| formula | theory | remark | log10 of the backward rate constant in s⁻¹ (300 °C, per site at unit coverages) |
|---|---|---|---|
| surface reaction W(C2H4)F5_ads → WF5_ads + C2H4_ads over W(110) | harmonic transition-state theory on r2SCAN+rVV10//rev-vdW-DF2 | the same calculation in rev-vdW-DF2 missed its lab check on barriers; the saddle is mainly another motion than the bond's breaking | -0.5 |